Simulation summary

At the optB88-vdW//rev-vdW-DF2 level, the dissociation of adsorbed MoO(OH)I$_2$ into adsorbed MoO$_2$I$_2$ and H on Mo(321) (remark: this method puts whole depositions too far uphill; a bond is so stretched that an adsorbate may be little more than its pieces) shows a reaction energy with each species adsorbed separately of -0.73 eV.
At the RPBE//rev-vdW-DF2 level, splitting of CCHCCO* into co-products CCHC* and CO* on the (10$\bar{1}$1) face of ruthenium (remark: not checked against measurements) shows a reaction energy with each species adsorbed separately of -0.62 eV.